Computed values

SrMgAg2Si2 (strontium magnesium silver silicide) (P-3m1) / DFT-HSE06 / DOS within ~0.2 eV of E_F: 0.351 states/eV per atom / shear modulus (VRH average): 34.04 GPa / Hill Young's modulus E_H: 86.70 GPa / C11: 140.6 GPa / C12: 49.05 GPa / C13: 32.25 GPa
intermetallic NiCu2Al (P4/mmm) / r²SCAN+rVV10 / DOS within ~0.2 eV of E_F: 0.443 states/eV per atom / Fermi velocity averaged over the Fermi surface: 5.715 10⁵ m/s
intermetallic Rh7Pt (Fm-3m) / GFN1-xTB (tight binding) / polycrystalline longitudinal elastic wave velocity v_l: 4.589 km s⁻¹ / transverse wave speed c_T in a polycrystalline solid: 2.298 km s⁻¹ / Debye temperature derived from elastic moduli: 313.5 K
PbCaS2 (lead calcium sulfide) (R-3m) / WC (remark: without LO-TO splitting) / highest Γ-point phonon frequency: 251 cm⁻¹
SnGe2Si2 (Cm) / DFT-r2SCAN (remark: doubtful: the gap is so narrow that the bands may be inverted) / hole effective mass (harmonic mean over directions): 0.119 mₑ
YLu2F3Br6 (C2/m) / HSE06+D3(BJ) / volume per atom: 27 Å3/atom
HfGe2TiO8 (Cmm2) / PBE0 / calculated E_g: 4.3 eV
ZrWN (zirconium tungsten nitride) (P31m) / DFT-PBEsol / C33: 450.2 GPa / C44: 150.1 GPa / VRH Poisson's ratio: 0.269 / polycrystalline longitudinal elastic wave velocity v_l: 6.240 km s⁻¹ / transverse wave speed c_T in a polycrystalline solid: 3.507 km s⁻¹ / Debye temperature derived from elastic moduli: 488.2 K